When a Ga atom (bonded to 4 O; 2.39 Å from the defect) at interstitial H (charge +1; as a hydroxyl; nearest metals Ga at 2.4 Å, Ga at 2.5 Å, Ga at 2.6 Å, Ga at 2.8 Å and Ga at 3.1 Å) in amorphous InGaO_x (In/Ga = 1/5) is calculated with HSE06 on r²SCAN geometries (remark: such values missed their lab check; a learned potential made the glass; includes a lasting rearrangement of the glass), the quadrupole coupling C_Q of ⁷¹Ga is -18.2 MHz.
When O on As's site next to Sn on Ga's site in zinc-blende GaAs (F-43m) (charge +1, spin 1/2, about C3v symmetry, nucleus: As with 3 Ga at 2.46 to 2.47 Å and 1 Sn at 2.61 Å, 2.61 Å from the atom with the most spin, mean of 3 alike) is calculated with DD-PBE0 on HSE06 geometries (remark: this charge is never the stable one; the isotropic part lacks core polarization), the isotropic ⁷⁵As hyperfine coupling a is 9.19 MHz and the axial ⁷⁵As hyperfine coupling b (A∥ = a + 2b) is 29.7 MHz.
We ran r²SCAN+rVV10 on an N atom (in C4H13N2Si; bonded to 2 H and Si) of the adsorbed product of the step N-SiH2(NEt2)* + NH2 → N-SiH(NH2)(NEt2)* + H (earlier: SiH2(NEt2)2 binds at N-H and loses NEt2 as HNEt2) on Si$_{3}$N$_{4}$(0001) (β phase, NH$_{2}$: 6.0 nm⁻², NH: 6.0 nm⁻²) (surface concentration Γ = 0.67 nm⁻²) (remark: the product may have lower forms) and found that its bond length N-H is 1.01 Å, its bond length N-Si is 1.73 Å and its height above the adsorbate-free surface's top heavy atom is 2.3 Å.
When an isolated 3.14 nm thick (001) slab of IrSi (iridium monosilicide) (#62) ([100] transport at 300 K, 40 atomic layers, two Si-terminated surfaces with an as-cut outer Si–Ir interlayer distance of 0.89 Å) is calculated with PBEsol on rescaled r²SCAN geometries (remark: not checked against measurements), the ballistic conductance per width is 5.93 G₀/nm, the ballistic conductance per cross-sectional area is 0.147 ×10¹⁵ S/m², the ratio to the bulk's ballistic conductance per area is 0.734 and the ratio to the bulk's conductivity (at the same constant relaxation time) is 0.449.
When cubic zinc-blende Al$_{0.67}$Sc$_{0.33}$N with 4.17% of the cations substituted by Zn and 4.17% by Si (fully relaxed Al$_{28}$Sc$_{16}$Si$_{2}$Zn$_{2}$N$_{48}$ supercell, one special quasi-random structure) is calculated with r²SCAN+rVV10 (remark: not checked against measurements), the energy relative to the wurtzite phase is 91.1 meV per formula unit.
We ran PBEsol on F randomly substituted for Cu in Cu (copper) (#225) (c = 12.0/100 per lattice site) (remark: the lattice partly rebuilt itself on relaxing) and found that its density is 8.37 g/cm³ and its volume change from the perfect crystal with as many sites (uncertain by 0.5 points or more) is 2.0 %.
When diamond (Fd-3m) with Te on 1.56% of the C sites (2.8×10²¹ cm⁻³) (periodic array of neutral dopants, at the undoped r2SCAN lattice, site symmetry 3m, no spin-orbit coupling) is calculated with LAK on r²SCAN geometries (remark: not checked against measurements; another form is close in energy, and other methods may prefer it; the conduction band edge is ill-defined), the shift on doping of the lowest level into which the conduction band edge splits is -0.939 eV, the spectral weight of the lowest level into which the conduction band edge splits is 29 %, the shift on doping of the second-lowest level into which the conduction band edge splits is -0.161 eV, the spectral weight of the second-lowest level into which the conduction band edge splits is 47 %, the shift on doping of the third-lowest level into which the conduction band edge splits is 0.147 eV and the spectral weight of the third-lowest level into which the conduction band edge splits is 16 %.
When yttrium diffusing by the vacancy mechanism in RuSi (ruthenium monosilicide) (#221) (on the Si sublattice, in a pair with one Si vacancy) is calculated with r2SCAN (remark: this method missed its lab check), the activation energy of diffusion at a fixed vacancy concentration is 2.65 eV.
When the reaction Ni(NMe3)* + 2 Cl* → NiCl2(NMe3)(g) at the added Ni atom (originally bonded to 4 Cl) on NiCl2(10-14) with one added NiCl2 unit (1.44 nm² cell) is calculated with RPBE//r²SCAN+rVV10 (remark: not checked against measurements), the desorption energy of the etch product is 0.34 eV.
When the Te$_{\mathrm{P}}$-V$_{\mathrm{Ga}}$ associate in zinc-blende gallium(III) phosphide (charge +1, spin 3/2, about C3v symmetry, nucleus: P with 4 Ga at 2.36 to 2.37 Å, 3.79 Å from the atom with the most spin, mean of 3 alike) is calculated with r²SCAN on HSE06 geometries (remark: the ground state is unsure; the isotropic part lacks core polarization), the isotropic ³¹P hyperfine coupling a is 17.5 MHz and the axial ³¹P hyperfine coupling b (A∥ = a + 2b) is 6.58 MHz.
When gaseous RuH(SiCl3)(CO)3 is calculated with ωB97X-D3(BJ), the dipole moment is 4.09 D.
We ran HSE06 on interstitial H near the interfaces of HfO$_{2}$ over SiO$_{2}$ on Si(110) (6.5 Å into Si from interface 1, upper Si(110)/SiO$_{2}$ interface, 2 Si bonds at q = +1, 1 Si bonds at q = -1) (remark: one site in one model; this method missed its lab check) and found that its effective correlation energy U (charge 0) is -0.40 eV.
When an added P atom in TiSi$_{2}$ (titanium disilicide) (#63) (in a Si site, the original Si pushed off it) is calculated with PBEsol (remark: not checked against measurements), the formation energy relative to that of P's most stable site (extreme Ti-rich limit, where a native defect costs no energy) is 5.31 eV, the formation energy relative to that of P's most stable site (extreme Si-rich limit, where a native defect costs no energy) is 4.04 eV and the formation energy relative to that of P's most stable site (chemical potentials midway between their two extremes) is 4.67 eV.
We ran HSE06 on a Si vacancy with N in place of C beside it near the interface of nitrided SiO2 on the polar faces of 4H-SiC (3.2 Å deep on the 4H-SiC side of interface 1, nitrided SiO$_{2}$/Si-face 4H-SiC(0001)) (remark: one site in one model) and found that its net spin moment (charge state -2) is 1 μB and its largest Hirshfeld spin of one atom, on C (charge state -2) is 0.53 μB.
When a freestanding (10-10)-oriented film of wurtzite AlN (P63mc, 6 cation layers thick) (3x2 cell, bare film, Sc-doped at 1 Al sites, cell area 92 Å², dopants at the surface cation sites) is calculated with r²SCAN+rVV10 (remark: not checked against measurements), the solution energy (taking up rock-salt ScN and giving off wurtzite AlN) is 0.148 eV per Sc and the change on doping in the vacuum-level step (face near the dopants minus far face) is -0.57 eV.
We ran r²SCAN on PBEsol geometries on Rh randomly substituted for Si in RhSi (rhodium monosilicide) (#62) (12.0 defects per 100 lattice sites, i.e. 24% of the Si sublattice) (remark: the lattice partly rebuilt itself on relaxing; a cell changed shape, which a film might not allow; not fully relaxed) and found that its rough share of the projected density of states at the Fermi level (on Si) is 4 % and its rough share of the projected density of states at the Fermi level (on Rh) is 96 %.
We ran HSE06 ΔSCF on r²SCAN+rVV10 geometries on a C atom (in C4H13N2Si; bonded to 3 H and N; 2.2 Å above the adsorbate-free surface's top heavy atom) of the adsorbed product of the step O-H* + SiH(NMe2)3 → O-SiH(NMe2)2* + HNMe2 on anatase TiO$_{2}$(001) hydroxylated to 4.7 terminal OH groups/nm² (surface concentration Γ = 0.78 nm⁻²) (remark: not checked against measurements; the real surface's full reconstruction is left out; the product may have lower forms) and found that its core-level C 1s binding-energy shift (relative to C bonded to 3 H and N in gaseous SiH(NMe2)3) is -0.36 eV.
We ran TASK on a Ga dangling bond with three N back-bonds plus an added S atom near the interface between SiO$_{2}$ and the polar faces of GaN (0.7 Å inside GaN from interface 1, SiO$_{2}$/GaN on the (0001) Ga face) (remark: one site in one model; one charge is only metastable; a lower structure may be missing; the passivant also bonds to other atoms; the passivant doesn't stay bonded at the defect; the defect moves or rebonds away from this site; its rebonding leaves an atom further out short of a bond; its depth differs with its charge; the same calculation in HSE06 missed its lab check) and found that its transition level above valence band of GaN (+5/+1) is -0.78 eV.
When an ordered monolayer of the thiol C11H25NS (R-SH → RS* + ½ H2, R = 11-aminoundecyl) on clean Ta(110) is calculated with optB88-vdW on rev-vdW-DF2 geometries (remark: this kind of calculation missed its lab check), the packing density with the lowest energy per molecule (out of 3.72, 4.35 and 5.21) is 3.72 molecules/nm².
We ran r²SCAN+rVV10 on SiHMe3 adsorbed on hydroxylated β-Ga2O3(010), with 5.8 terminal OH and 5.8 bridging OH per nm² (molecularly adsorbed at 0.73 per nm²) and found that its net Bader charge on the adsorbate is 0.05 e and its vacuum level shift on adsorption is -0.30 eV.
We ran rev-vdW-DF2 on the band of the Hf-O stretch of O bonded to Hf and Zr (mixed with the Zr-O stretch of O bonded to Hf and Zr; one mode per cell) at the reacting site after the step Zr-O-H* + HfCl4 → Zr-O-HfCl3* + HCl (earlier: ZrCl4 binds at O-H and loses Cl as HCl, then H2O replaces the grafted group's Cl with OH, releasing HCl (three times)) on Q³ α-cristobalite SiO$_{2}$(101) surface (4.9 SiOH nm⁻²) (slab model with a cell area of 1.6 nm²) (remark: not checked against measurements; the product may have lower forms; less sure, as it couples to atoms that were held) and found that its infrared intensity (per cell, field normal to the surface) is 17 km/mol.
We ran HSE06 on r²SCAN geometries on an O atom (bonded to 1 In, 1 Ga and 1 Zn; 3.53 Å from the defect) at an O vacancy with one H 3.7 Å away (charge -1; as H on metal; the missing O was bonded to 1 In, 1 Ga and 1 Zn; the metals nearest to the vacant site are In at 2.2 Å, In at 2.6 Å, Ga at 3.3 Å, Zn at 3.6 Å and Ga at 3.8 Å) in amorphous In-Ga-Zn-O (In:Ga:Zn = 2:1:1) (remark: such values missed their lab check; a learned potential made the glass; it may ionize in a larger cell; metals trap two of the electrons, and in HSE06 such forms are almost never as stable as charge +1; includes a lasting rearrangement of the glass) and found that its quadrupole coupling C_Q of ¹⁷O is 4.51 MHz.
We ran PW6B95-D3(BJ)//ωB97X-D3(BJ) on the gas-phase ligand exchange SiBr4 + GeH4 → SiHBr3 + GeH3Br (remark: not checked against measurements) and found that its reaction enthalpy at 298 K is 5.7 kJ/mol.
When an O atom (bonded to 4 In at 2.08 to 2.43 Å) in amorphous In-Ga-Zn-O (In:Ga:Zn = 2:3:1) (quenched, defect-free, sample ID 5) is calculated with LAK on r²SCAN geometries (remark: such values missed their lab check; a learned potential made the glass), the quadrupole coupling C_Q of ¹⁷O is 2.66 MHz.
When a single Co adatom on Ir(111) under 3% of biaxial compression is calculated with transition-state theory on r²SCAN+rVV10 (remark: not checked against measurements; only a scale, as the barrier is under 3 kT), the rate per path of hopping in the easiest direction (400 °C) is 1.2e+11 s⁻¹.
When RuCp2 adsorbed on GaN(0001), with H on three in four of the top Ga atoms (molecularly adsorbed at 0.95 per nm²) is calculated with r²SCAN+rVV10 in VASP (remark: not checked against measurements; the slab has an unscreened polarization field; a bond of the surface opens), the adsorption energy (negative if bound) is -0.93 eV.
When cubic zinc-blende GaN with 12.5% of the cations substituted by Zn and 12.5% by Ge (fully relaxed Ga$_{36}$Zn$_{6}$Ge$_{6}$N$_{48}$ supercell, one special quasi-random structure) is calculated with r²SCAN+rVV10, the effective coordination number of N is 3.9 and the mean bond length of N is 1.939 Å.
When manganese at a substitutional site in diamond (C) (charge 0, spin 1/2, about D2d symmetry, nucleus: C with 4 C at 1.54 Å, 3.57 Å from the atom with the most spin, mean of 2 alike) is calculated with r²SCAN on HSE06 geometries (remark: in a test radical the isotropic part was over 25% off the all-electron value), the isotropic ¹³C hyperfine coupling a is 0.32 MHz and the axial ¹³C hyperfine coupling b (A∥ = a + 2b) is 0.52 MHz.
We ran r2SCAN on Pd_Ni in a-Ni$_{55}$W$_{45}$ (avg. over sites) (remark: not checked against measurements; a learned potential made the glass; only 2 sites gave a value; sites were chosen for an easy hop of the host's atom) and found that its binding energy to a neighbouring Ni vacancy (positive if they attract) is -0.01 eV.
We ran BEEF-vdW on rev-vdW-DF2 geometries on an ordered monolayer of the carboxylic acid C12H25NO2 (R-COOH → RCOO* + ½ H2, R = 11-aminoundecyl) on clean Ru(0001) (packing density 5.29 molecules/nm², 1 per supercell) (remark: this kind of calculation missed its lab check; such changes were mostly too negative) and found that its change in work function on coating is -2.01 eV.
We ran harmonic transition-state theory on r²SCAN+rVV10//rev-vdW-DF2 on the reaction Al(CH3)3* → Al(CH3)2* + CH3* on Rh(211) precovered with 5.6 Cl per nm² (1.07 nm² cell) (remark: the same calculation in rev-vdW-DF2 missed its lab check on clean surfaces' barriers; a bond is so stretched that an adsorbate may be little more than its pieces; an adsorbed state may be short-lived; it may split as it lands; the saddle has no imaginary mode on a rigid slab; the layer rearranges into a higher form than its reference, and a lower one may exist; the slab's lower magnetic state isn't used; may be too fast, as any rise to the separated fragments isn't counted) and found that its log10 of the forward rate constant in s⁻¹ (200 °C) is 12.1, its log10 of the forward rate constant in s⁻¹ (300 °C) is 12.2 and its log10 of the forward rate constant in s⁻¹ (400 °C) is 12.3.
When an In atom (neighbours O at 2.03, 2.11 and 2.18 Å; H at 1.77 Å; nearest metal In at 3.06 Å; 1.77 Å from the defect) at an O vacancy with one H 2.5 Å away (charge 0; as H on metal; the missing O was bonded to 3 In; the metals nearest to the vacant site are In at 2.1 Å, In at 2.1 Å, In at 2.2 Å, Zn at 2.9 Å and Ga at 3.5 Å) in melt-quenched amorphous InGaZnO$_{4}$ (quench rate 3 K/ps) is calculated with LAK on r²SCAN geometries (remark: a learned potential made the glass; it may ionize in a larger cell; this form is never the stable one in HSE06), the net s spin on the atom (in its PAW sphere) is 0.012 electrons, the net p spin on the atom (in its PAW sphere) is 0.026 electrons and the net d spin on the atom (in its PAW sphere) is 0.010 electrons.